Calculated properties

Within r2SCAN meta-GGA, a (11-20) slab of Sr2LaTe3 (approx. thickness: 9 Å, orientation: {110} (parent cubic basis), substitution: Ba for outermost Sr) is found to have a calculated energy band gap of 0.00 eV.